Calculated properties

DFT (PBE) run on cubic Li7KO4 (P-43m) (remark: without LO-TO splitting) finished: highest phonon wavenumber at q = 0 (without LO–TO splitting) = 603 1/cm
rev-vdW-DF2 run on monoclinic Ge4STe3 (Pm), (001)-plane biaxial strain: +0.75% (remark: doubtful: the k-points may have missed a band edge, or a crossing of bands) finished: calculated direct band gap = 0.507 eV
DFT (PBE) run on orthorhombic SnTiBa2O6 (Pmm2) finished: E_f = -2.62 eV per atom
DFT (PBEsol) run on orthorhombic Ti2VHfO8 (Cmm2) finished: V/N = 10.7 A^3/atom
DFT (PBE) run on HfZr (Cmmm), at 1.5 GPa finished: cell length a = 3.189 Å, b = 5.279 Å, c = 5.293 Å, volumetric mass density = 10.05 g/cc, mean nearest-neighbour (NN) spacing = 3.084 Å, shortest Hf–neighbor distance in the first coordination shell = 3.084 Å
DFT (PBE) run on rhombohedral NaAsF4 (R-3m), constrained to the NaSbF4 lattice finished: calculated direct band gap = 3.676 eV
DFT-LDA run on Fe (Fm-3m) (remark: doubtful) finished: maximum local spin moment = 0.022 μ_B [observed: Fe (γ (fcc), Fm-3m): ordered moment 0.7 μB (for Fe, approximate, metastable γ-Fe at low temperature)]
SevenNet-0 (machine-learned potential) run on Zn2SeTe (Pmn21) finished: V/N = 26.5 A^3/atom
PET-OMat-S (machine-learned potential) run on rhombohedral Hf2V4C5 (R-3m) finished: lowest optical-branch frequency at the BZ center (negative for an imaginary mode) = 89.66 1/cm
MACE-MPA-0 (machine-learned potential) run on trigonal Ga2InBiO6 (P-3m1) finished: lowest optical-branch frequency at the BZ center (negative for an imaginary mode) = 62.67 1/cm
MACE-MPA-0 (machine-learned potential) run on hexagonal CaPbO2 (P-6m2) finished: K0 = 96 GPa
DFT (PBE) run on tetragonal PbBaCs2Cl6 (P4/mmm), at 6 GPa finished: volumetric strain = -17.93 %
DFT-LDA run on rhombohedral GaIn2ScO6 (R3), (0001)-plane biaxial strain: +2% finished: electron effective mass = 0.26 m₀
rev-vdW-DF2 run on Pd2AuIn2 (P3m1) (remark: doubtful: it includes the strain energy of another functional's geometry) finished: E_f = -0.36 eV per atom
PBE+D3(BJ) run on monoclinic SnZrP2I2 (Pm) finished: volumetric mass density = 5.286 g/cc, mean nearest-neighbour (NN) spacing = 2.699 Å, cell length a = 6.041 Å, b = 3.888 Å, c = 7.032 Å, lattice angle β of the conventional cell = 90.91 °
HSEsol run on HfNI, 2D sheet, in-plane strain: -2%, biaxial finished: EA = 3.67 eV